First-principles data

1. AlNaSe₂ [I-42d, tetragonal], Br_Se, site fraction 1/16: PBEsol (remark: doubtful: the moment doesn't fit the electron count, so bands are partly filled on this k-mesh) total spin magnetic moment of the cell 0.750 μB, maximum site-projected spin moment 0.104 μB
2. SrGe2As2, neutral As vacancy in a sheet, 35-atom cell: PBEsol (remark: doubtful: the moment doesn't fit the electron count, so bands are partly filled on this k-mesh) total spin magnetic moment of the cell 0.500 μB, maximum site-projected spin moment 0.021 μB
3. V₂Nb₃Ta₂N₇ [P3m1, trigonal], Cl_N (site 4 of 7), 14.3% Cl substitution: LDA+U (remark: doubtful) total spin magnetic moment of the cell 0.262 μB, maximum site-projected spin moment 0.222 μB
4. TaMnGa2 [P4/mmm], neutral Ga-on-Ta antisite, 32-atom cell: PBEsol (remark: doubtful) total spin magnetic moment of the cell 21.08 μB
5. 21R-SiC [R3m], Na substituting for Si (site 6 of 7), 3.57% Na: LDA total spin magnetic moment of the cell 1 μB, maximum site-projected spin moment 0.417 μB
6. FeSeO₃F [P2₁/c, monoclinic], N_O (site 1 of 3), site fraction 1/24: LDA+U (remark: not the ground state) total spin magnetic moment of the cell 39 μB, maximum site-projected spin moment 4.152 μB
7. Ir₃Cr [Pm-3m, cubic], Si_Cr, site fraction 1/8: r2SCAN+rVV10 (remark: doubtful) total spin magnetic moment of the cell 9.066 μB
8. hexagonal diamond silicon [P6₃/mmc, hexagonal], F_Si, site fraction 1/36: r2SCAN (remark: doubtful: the moment doesn't fit the electron count, so bands are partly filled on this k-mesh) total spin magnetic moment of the cell 0.556 μB, maximum site-projected spin moment 0.054 μB
9. MnPd14Ga [P4/mmm], Cd substituting for Pd (site 2 of 5), 1 in 28: PBEsol (remark: doubtful) total spin magnetic moment of the cell 10.56 μB
10. NiBaSe₂O₈ [R-3, rhombohedral], neutral V_O (3-fold site), supercell size: 36 atoms: PBEsol total spin magnetic moment of the cell 6 μB, maximum site-projected spin moment 1.577 μB
11. YGaAl6N8 [P-42m], Ba substituting for Y, 1 in 4: MS0 total spin magnetic moment of the cell 1 μB, maximum site-projected spin moment 0.141 μB
12. ordered Sr₀.₇₅Ca₀.₂₅F₂ [I4/mmm, tetragonal], Ag_Ca, site fraction 1/4: PBEsol total spin magnetic moment of the cell 1 μB, maximum site-projected spin moment 0.551 μB
13. Mn₃NaO₆ [C2/m, monoclinic], P_O (site 1 of 2), site fraction 1/18: r2SCAN total spin magnetic moment of the cell 25 μB, maximum site-projected spin moment 2.790 μB
14. Ti₂CuO₅ [C2/c, monoclinic], neutral V_O (3-fold site), supercell size: 32 atoms: HSE06 total spin magnetic moment of the cell 0.000 μB, maximum site-projected spin moment 0.757 μB
15. HfGeSi2O8 [Cmm2], N substituting for O (next to 1 Ge, 1 Hf and 1 Si), 1 in 16: PBEsol total spin magnetic moment of the cell 1 μB, maximum site-projected spin moment 0.539 μB
16. AlSCl [P2₁/m, monoclinic], neutral Clᵢ, supercell size: 48 atoms: r2SCAN+D3(BJ)-ATM (remark: doubtful) total spin magnetic moment of the cell 0.000 μB, maximum site-projected spin moment 0.000 μB
17. Ba3ZrFe2O9 [P-3m1], S substituting for O (next to 2 Fe), 3.7% S: PBEsol (remark: doubtful: the moment doesn't fit the electron count, so bands are partly filled on this k-mesh) total spin magnetic moment of the cell 22.65 μB, maximum site-projected spin moment 2.974 μB
18. Tl2CdMnF6 [Fm-3m], neutral Mn-on-Tl antisite, 30-atom cell: r2SCAN total spin magnetic moment of the cell 19.07 μB, maximum site-projected spin moment 4.577 μB
19. In8P3As4Sb [R3m], neutral P vacancy (site 1 of 3), 48-atom cell: HISS (remark: doubtful) total spin magnetic moment of the cell 0.291 μB, maximum site-projected spin moment 0.051 μB
20. MnSc₂S₄ [C2/m, monoclinic], Fe_Mn, site fraction 1/4: r2SCAN+rVV10 total spin magnetic moment of the cell 1 μB, maximum site-projected spin moment 4.413 μB
21. TaVO₄ [P2/c, monoclinic], neutral vanadium-on-tantalum antisite defect, supercell size: 24 atoms: r2SCAN total spin magnetic moment of the cell 8 μB, maximum site-projected spin moment 1.572 μB
22. Pb2CoTeO6 [C2/m], neutral O vacancy (site 1 of 2), 30-atom cell: r2SCAN total spin magnetic moment of the cell 9 μB, maximum site-projected spin moment 2.616 μB
23. SnCr₂MnO₆ [R3, rhombohedral], Fe_Cr (site 2 of 2), site fraction 1/8: r2SCAN+rVV10 total spin magnetic moment of the cell 6 μB, maximum site-projected spin moment 4.258 μB
24. SrNiTeO6 [P312], neutral O vacancy, 27-atom cell: LDA+U total spin magnetic moment of the cell 2 μB, maximum site-projected spin moment 0.987 μB
25. TlYSSe [P6₃mc, hexagonal], P_Se, site fraction 1/8: HSE06 (remark: doubtful) total spin magnetic moment of the cell 0.500 μB, maximum site-projected spin moment 0.146 μB
26. Ga2Al6As5Sb3 [Cm], neutral As-on-Ga antisite (next to 2 As and 2 Sb), 32-atom cell: r2SCAN total spin magnetic moment of the cell 0.000 μB, maximum site-projected spin moment 0.000 μB
27. wolframite-type scandium tantalate [P2/c, monoclinic], Hf_Sc, site fraction 1/4: MS1 total spin magnetic moment of the cell 0.997 μB, maximum site-projected spin moment 0.200 μB
28. Mo₃Ni₂O₈ [P6₃mc, hexagonal], Au_Ni (6-fold site), site fraction 1/4: r2SCAN+rVV10 (remark: doubtful: the moment doesn't fit the electron count, so bands are partly filled on this k-mesh) total spin magnetic moment of the cell 6.36 μB, maximum site-projected spin moment 1.655 μB
29. wolframite-type NiMoO4 [P2/c], Bi substituting for Mo, 1 in 8: r2SCAN (remark: not the ground state) total spin magnetic moment of the cell 15 μB, maximum site-projected spin moment 1.635 μB
30. CuY₃SiSe₇ [P6₃, hexagonal], I_Se (site 2 of 3), site fraction 1/14: PBEsol (remark: doubtful) total spin magnetic moment of the cell 0.375 μB, maximum site-projected spin moment 0.052 μB
31. BiAgSBr₂ [Cmcm, orthorhombic], neutral Bi_Ag, supercell size: 30 atoms: r2SCAN+D3(BJ) (remark: doubtful) total spin magnetic moment of the cell 0.500 μB, maximum site-projected spin moment 0.172 μB
32. ordered W₀.₇₅Mo₀.₂₅Se₀.₇₅Te₁.₂₅ [Cm, monoclinic], Bi_Se (site 3 of 3), site fraction 1/6: TASK (remark: doubtful: the moment doesn't fit the electron count, so bands are partly filled on this k-mesh) total spin magnetic moment of the cell 0.855 μB, maximum site-projected spin moment 0.286 μB